## monoclinic zirconium(IV) oxide (P21/c, monoclinic), gallium on the zirconium site neighboring chlorine on the oxygen site, charge 0, on the O site with 3 Zr at 2.05 to 2.16 Å, atom: Zr with 6 O at 2.06 to 2.23 Å and 1 Cl at 2.49 Å, 2.5 Å from the defect
r²SCAN ΔSCF results
remark: such values missed their lab check, which had only other elements
Zr 3d binding energy shift with respect to the pristine bulk: 0.04 eV
initial-state Zr 3d binding-energy shift with respect to the pristine crystal: 0.09 eV
final-state contribution to the Zr 3d core-level shift relative to the perfect crystal: -0.05 eV